Simulation summary

TiO2-II in Pbcn was studied in G0W0@r²SCAN, before the exciton, where its theoretical G₀W₀ quasiparticle gap (excitonic effects neglected) equals 4.21 eV.
KPH$_{2}$ in P2$_{1}$/m, no. 11 was studied in G0W0@r²SCAN, before the exciton, where its theoretical G₀W₀ quasiparticle gap (excitonic effects neglected) equals 4.41 eV.
Li$_{2}$BeF$_{4}$ in Fd$\bar{3}$m, no. 227 was studied in G0W0@r²SCAN, before the exciton, where its theoretical G₀W₀ quasiparticle gap (excitonic effects neglected) equals 14.72 eV.
Within G0W0@r²SCAN, before the exciton, LiClO4 in Pnma is found to have a theoretical G₀W₀ quasiparticle gap (excitonic effects neglected) of 10.50 eV.
K$_{2}$P$_{4}$O$_{11}$ in C2, no. 5 was studied in G0W0@r²SCAN, before the exciton, where its theoretical G₀W₀ quasiparticle gap (excitonic effects neglected) equals 9.42 eV.
ZnNH in Cc, no. 9 was studied in G0W0@r²SCAN, before the exciton, where its theoretical G₀W₀ quasiparticle gap (excitonic effects neglected) equals 2.51 eV.
Sr$_{12}$(O$_{2}$)$_{13}$ in P$\bar{1}$, no. 2 was studied in G0W0@r²SCAN, before the exciton, where its theoretical G₀W₀ quasiparticle gap (excitonic effects neglected) equals 3.07 eV.
Within G0W0@r²SCAN, before the exciton, BaAlH$_{5}$ in Pna2$_{1}$, no. 33 is found to have a theoretical G₀W₀ quasiparticle gap (excitonic effects neglected) of 4.72 eV.
Ga2SeS in P63mc was studied in G0W0@r²SCAN, before the exciton, where its theoretical G₀W₀ quasiparticle gap (excitonic effects neglected) equals 2.54 eV.
LuAlO$_{3}$ in Pnma, no. 62 was studied in G0W0@r²SCAN, before the exciton, where its theoretical G₀W₀ quasiparticle gap (excitonic effects neglected) equals 8.75 eV.
Within G0W0@r²SCAN, before the exciton, Mg$_{2}$CoH$_{5}$ in P4/nmm, no. 129 is found to have a theoretical G₀W₀ quasiparticle gap (excitonic effects neglected) of 1.02 eV.
NaSr$_{2}$YSe$_{4}$ in Cmmm, no. 65 was studied in G0W0@r²SCAN, before the exciton, where its theoretical G₀W₀ quasiparticle gap (excitonic effects neglected) equals 3.76 eV.
K$_{2}$CaSnO$_{4}$ in P2/m, no. 10 was studied in G0W0@r²SCAN, before the exciton, where its theoretical G₀W₀ quasiparticle gap (excitonic effects neglected) equals 4.37 eV.